Crystal, Symmetry, System, Method, Remark, Formation energy [eV]
tetragonal La8Si5As, "I-4, No. 82", "neutral vacancy on the La sublattice (site 1 of 2), supercell size: 28 atoms, reference: pure elements", hybrid DFT (HSE06), doubtful: it includes the strain energy of another functional's geometry, 3.17
rhombohedral ScMo2Fe9, "R-3m, No. 166", "neutral vacancy on the Mo sublattice, supercell size: 36 atoms, reference: pure elements", DFT (r2SCAN), doubtful: it includes the strain energy of another functional's geometry, 2.11
orthorhombic Pb4Sn2S3Se3, "Pmm2, No. 25", "neutral vacancy on the S sublattice (site 1 of 3), supercell size: 24 atoms, reference: pure elements", r²SCAN+rVV10+SOC, doubtful: it includes the strain energy of another functional's geometry, 2.29
hexagonal Y2RuIn3, "P63/mmc, No. 194", "neutral Ru self-interstitial, supercell size: 36 atoms, reference: pure elements", hybrid DFT (HSE06), doubtful: it includes the strain energy of another functional's geometry, 1.89
hexagonal Co2PdNi, "P-6m2, No. 187", "neutral vacancy on the Ni sublattice, supercell size: 36 atoms, reference: pure elements", DFT (r2SCAN), -, 1.69
hexagonal HfIr3B4, "P63/m, No. 176", "neutral Hf-on-Ir antisite defect, supercell size: 32 atoms, reference: pure elements", MS1, doubtful: it includes the strain energy of another functional's geometry, 0.37
In7GaP6As2, Pm, "neutral As-on-P antisite (site 1 of 6), 32-atom cell, from the pure elements", AM05, doubtful: it includes the strain energy of another functional's geometry, 0.04
CoVS3, P21/m, "neutral V-on-Co antisite, 30-atom cell, from the pure elements", DFT (LDA), doubtful: it includes the strain energy of another functional's geometry, -0.74
orthorhombic Ga7AlSb8, "Pmm2, No. 25", "neutral vacancy on the Ga sublattice (site 2 of 5), supercell size: 32 atoms, reference: pure elements", DFT-PBEsol, -, 1.94
orthorhombic RhPtPdSn, "Pmmm, No. 47", "neutral Sn-on-Rh antisite defect, supercell size: 32 atoms, reference: pure elements", DFT (r2SCAN), -, 0.06
tetragonal Sc4Rh3Cu, "P4/mmm, No. 123", "neutral Cu-on-Sc antisite defect (14-fold site), supercell size: 32 atoms, reference: pure elements", DFT-PBEsol, -, 1.51
CdZnO2, I-42d, "neutral Cd vacancy, 32-atom cell, from the pure elements", r²SCAN+D3(BJ)-ATM, -, 5.05
monoclinic PtPdIn, "C2/m, No. 12", "neutral Pt-on-Pd antisite defect, supercell size: 36 atoms, reference: pure elements", hybrid DFT (HSE06), doubtful: it includes the strain energy of another functional's geometry, 0.21
orthorhombic TaNb3VN5, "Amm2, No. 38", "neutral vacancy on the Ta sublattice, supercell size: 50 atoms, reference: pure elements", DFT-PBEsol, -, 3.57
tetragonal AgVF6, "P42/mcm, No. 132", "neutral vanadium-on-Ag antisite defect, supercell size: 32 atoms, reference: pure elements", r²SCAN+D3(BJ), doubtful: it includes the strain energy of another functional's geometry, -4.61
tetragonal KNaMg2P2, "P4mm, No. 99", "neutral vacancy on the P sublattice (site 2 of 2), supercell size: 24 atoms, reference: pure elements", PBEsol+D3(BJ), doubtful: it includes the strain energy of another functional's geometry, 3.83
rhombohedral Cd7HgS7Se, "R3m, No. 160", "neutral Se-on-S antisite defect (site 6 of 7), supercell size: 48 atoms, reference: pure elements", r²SCAN+SOC, doubtful: it includes the strain energy of another functional's geometry, 0.15
trigonal Nb5MoC3N3, "P3m1, No. 156", "neutral vacancy on the Nb sublattice (site 1 of 5), supercell size: 48 atoms, reference: pure elements", mBEEF, doubtful: it includes the strain energy of another functional's geometry, 2.89
Sn3Si13, Cm, "neutral Si vacancy (site 5 of 13), 32-atom cell, Si-rich", DFT (r2SCAN), doubtful, 1.88
monoclinic In2AlP3, "Pm, No. 6", "neutral P self-interstitial, supercell size: 24 atoms, reference: pure elements", MACE-MPA-0 (machine-learned potential), doubtful, 2.14
orthorhombic InAl4PAs4, "Imm2, No. 44", "neutral P-on-In antisite defect, supercell size: 50 atoms, reference: pure elements", hybrid DFT (HSE06), doubtful: it includes the strain energy of another functional's geometry, 2.55
monoclinic PdF5, "C2/c, No. 15", "neutral vacancy on the F sublattice (site 3 of 3), Pd-rich case, periodic cell with 36 atoms", MACE-MPA-0 (machine-learned potential), doubtful: it includes the strain energy of another functional's geometry, -0.07
monoclinic In3AlP3As, "Cm, No. 8", "neutral In-on-Al antisite defect (next to 3 As and 1 P), supercell size: 32 atoms, reference: pure elements", DFT-PBEsol, doubtful: it relaxed to a cell whose proportions differ from the given one's by over 8%, 0.68
Ga6AlAsSb6, Imm2, "neutral Al-on-Sb antisite (site 3 of 3), 28-atom cell, from the pure elements", r²SCAN+D4, doubtful: it includes the strain energy of another functional's geometry, 2.08
monoclinic CuFeI4, "C2, No. 5", "neutral vacancy on the Cu sublattice, supercell size: 36 atoms, reference: pure elements", MACE-MPA-0 (machine-learned potential), -, 0.47
tetragonal Ta2MoAlN2, "P4/nmm, No. 129", "neutral vacancy on the N sublattice (next to 1 Al and 5 Ta), supercell size: 48 atoms, reference: pure elements", hybrid DFT (HSE06), doubtful: it includes the strain energy of another functional's geometry, 1.84
monoclinic In3Ga5Te4Se4, "Pm, No. 6", "neutral In-on-Ga antisite defect (next to 1 Ga and 3 Se), supercell size: 32 atoms, reference: pure elements", r²SCAN+D3(BJ), -, -0.08
orthorhombic MnWO4, "Cmcm, No. 63", "neutral W self-interstitial, supercell size: 36 atoms, reference: pure elements", r²SCAN+rVV10, not the ground state, 5.22
triclinic Pt2Pd8Sn, "P-1, No. 2", "neutral vacancy on the Pd sublattice (site 1 of 4), supercell size: 33 atoms, reference: pure elements", hybrid DFT (HSE06), doubtful: it includes the strain energy of another functional's geometry, 1.23
tetragonal Ti2Ir2NiCuAl2, "P-4m2, No. 115", "neutral Ti-on-Cu antisite defect, supercell size: 32 atoms, reference: pure elements", DFT (r2SCAN), doubtful, -0.33
cubic NbCoGe, "F-43m, No. 216", "neutral Co self-interstitial, supercell size: 48 atoms, reference: pure elements", r²SCAN+rVV10, -, 1.48
tetragonal NaAlSi, "P4/nmm, No. 129", "neutral Al-on-Na antisite defect, supercell size: 24 atoms, reference: pure elements", DFT (LDA), doubtful: it includes the strain energy of another functional's geometry, 1.41